Calculated properties

With PBEsol, we obtain for Cr4 N5 Zr1 (space group I4/m) a density ρ of 6.63 g/cm³, a decomposition energy (negative if stable) of 172 meV/atom and a N(EF) of 0.21 per eV per atom. With r²SCAN+U, we obtain for Cu1 Mg4 O5 (space group P21/m) a density ρ of 4.24 g/cm³ and a decomposition energy (negative if stable) of 18 meV/atom. Calculations on FeRu2Bi (space group Fm-3m) with r²SCAN yield a density ρ of 12.27 g/cm³, a decomposition energy (negative if stable) of 298 meV/atom, an E_coh of 4.59 eV atom⁻¹ and a N(EF) of 0.46 per eV per atom. With r²SCAN, we obtain for Zr2MoRe2Os (space group Cmcm) a density ρ of 13.33 g/cm³, a decomposition energy (negative if stable) of 63 meV/atom, an E_coh of 7.05 eV atom⁻¹ and a N(EF) of 0.85 per eV per atom. With r²SCAN, we obtain for N4 Si3 (space group P2/m) a density ρ of 2.91 g/cm³ and an E_coh of 5.91 eV atom⁻¹. As measured, N4 Si3 (phase not stated) has a density of 3.17 g/cm³ (ceramic, hot isostatically pressed, not stated). As measured, N4 Si3 (α, P31c) has a cohesive energy of 3993.2 kJ/mol. With r²SCAN, we obtain for Nb2 Si6 Ti1 (space group C222) a density ρ of 5.16 g/cm³, a decomposition energy (negative if stable) of 0 meV/atom, an E_coh of 5.60 eV atom⁻¹ and a N(EF) of 0.23 per eV per atom. With vdW-DF-cx, we obtain for 3R-NbS2 a density ρ of 4.60 g/cm³, a decomposition energy (negative if stable) of 13 meV/atom and a N(EF) of 0.91 per eV per atom. Measurements on it find a density of 4.4 g/cm³ (rhombohedral, 298 K). Calculations on KB5C (space group P4mm) with r²SCAN+rVV10 yield a density ρ of 2.51 g/cm³, a decomposition energy (negative if stable) of -61 meV/atom and an E_coh of 5.94 eV atom⁻¹. With r²SCAN, we obtain for S2 Se14 Tl1 V8 (space group Pm) a density ρ of 4.57 g/cm³, a decomposition energy (negative if stable) of 31 meV/atom, an E_coh of 4.08 eV atom⁻¹ and a N(EF) of 0.23 per eV per atom. Calculations on Ba7 Bi1 Cu4 Ir4 O24 (space group P-1) with r²SCAN+U yield a density ρ of 8.00 g/cm³ and a decomposition energy (negative if stable) of 25 meV/atom. With r²SCAN+U, we obtain for Ca1 Ni1 O3 (space group Pnma) a density ρ of 4.43 g/cm³. With r²SCAN+rVV10, we obtain for GaCH3Te (space group P312) a density ρ of 3.68 g/cm³, a decomposition energy (negative if stable) of 19 meV/atom and an E_coh of 3.65 eV atom⁻¹. With r²SCAN, we obtain for V2W (space group Cmme) a density ρ of 11.15 g/cm³, a decomposition energy (negative if stable) of 39 meV/atom, an E_coh of 5.79 eV atom⁻¹ and a N(EF) of 1.02 per eV per atom. Calculations on Ge2 K2 O7 Zr1 (space group C2/c) with r²SCAN+rVV10 yield a density ρ of 4.15 g/cm³, a decomposition energy (negative if stable) of -37 meV/atom and an E_coh of 5.46 eV atom⁻¹. With PBEsol, we obtain for B3 Re1 (space group P-6m2) a density ρ of 10.91 g/cm³ and a N(EF) of 0.16 per eV per atom. With r²SCAN, we obtain for Cu1 Lu1 O4 Zn2 (space group R-3m) a density ρ of 6.91 g/cm³, a decomposition energy (negative if stable) of 33 meV/atom and an E_coh of 4.90 eV atom⁻¹. Calculations on Na13 Nb4 O17 (space group P-1) with r²SCAN yield a density ρ of 3.80 g/cm³, a decomposition energy (negative if stable) of 21 meV/atom and an E_coh of 4.93 eV atom⁻¹. With r²SCAN, we obtain for Ge1 Si1 Zr1 (space group I41/amd) a density ρ of 6.07 g/cm³, a decomposition energy (negative if stable) of 9 meV/atom, an E_coh of 5.39 eV atom⁻¹ and a N(EF) of 0.20 per eV per atom. With r²SCAN, we obtain for Co1 Fe4 (space group I4/mmm) a density ρ of 8.12 g/cm³, a decomposition energy (negative if stable) of -6 meV/atom, an E_coh of 4.79 eV atom⁻¹ and a N(EF) of 0.41 per eV per atom. With r²SCAN, we obtain for B1 Co1 O3 (space group R-3c) a density ρ of 5.01 g/cm³, a decomposition energy (negative if stable) of 42 meV/atom and an E_coh of 5.78 eV atom⁻¹. With r²SCAN, we obtain for DyRuSi2 (space group Pbcm) a density ρ of 7.57 g/cm³, a decomposition energy (negative if stable) of 7 meV/atom and a N(EF) of 0.47 per eV per atom. With r²SCAN, we obtain for Co2 Cu1 Hf1 In1 Sn2 Ta2 (space group P3m1) a density ρ of 11.04 g/cm³ and an E_coh of 5.17 eV atom⁻¹. Calculations on B2 Co3 Li1 (space group P6/mmm) with r²SCAN yield a density ρ of 5.69 g/cm³, a decomposition energy (negative if stable) of 111 meV/atom, an E_coh of 4.77 eV atom⁻¹ and a N(EF) of 0.25 per eV per atom. Calculations on Cu1 Ga2 Li1 S4 (space group I-42m) with r²SCAN yield a density ρ of 3.69 g/cm³, a decomposition energy (negative if stable) of 18 meV/atom and an E_coh of 3.81 eV atom⁻¹. With r²SCAN, we obtain for Tb3Pd3Ga8 (space group Immm) a density ρ of 8.91 g/cm³, a decomposition energy (negative if stable) of 0 meV/atom and a N(EF) of 0.38 per eV per atom. Calculations on BaPt (space group P63/mmc) with r²SCAN+rVV10 yield a density ρ of 9.24 g/cm³, a decomposition energy (negative if stable) of -31 meV/atom, an E_coh of 5.03 eV atom⁻¹ and a N(EF) of 0.24 per eV per atom. Calculations on B2 Fe4 I1 La3 Si2 (space group I-4m2) with r²SCAN yield a density ρ of 6.11 g/cm³, a decomposition energy (negative if stable) of 178 meV/atom, an E_coh of 4.93 eV atom⁻¹ and a N(EF) of 0.63 per eV per atom. With r²SCAN, we obtain for ordered Hg0.5Cd0.5SiAs2 (space group Pc) a density ρ of 5.79 g/cm³, a decomposition energy (negative if stable) of 19 meV/atom and an E_coh of 2.91 eV atom⁻¹. With r²SCAN, we obtain for Cs1 Nb4 S4 Ta26 (space group P4/mmm) a density ρ of 13.14 g/cm³, a decomposition energy (negative if stable) of 9 meV/atom, an E_coh of 7.30 eV atom⁻¹ and a N(EF) of 0.90 per eV per atom. With r²SCAN, we obtain for Co1 Ru15 Si16 (space group Fm-3m) a density ρ of 8.55 g/cm³, a decomposition energy (negative if stable) of 36 meV/atom, an E_coh of 6.05 eV atom⁻¹ and a N(EF) of 0.21 per eV per atom. With r²SCAN+rVV10, we obtain for O17 Se2 U2 V2 (space group P-1) a density ρ of 4.72 g/cm³, a decomposition energy (negative if stable) of 43 meV/atom and an E_coh of 5.38 eV atom⁻¹. Calculations on Al1 Cs3 In2 Te6 (space group I4/mcm) with r²SCAN+rVV10 yield a density ρ of 5.15 g/cm³, a decomposition energy (negative if stable) of 9 meV/atom and an E_coh of 3.14 eV atom⁻¹.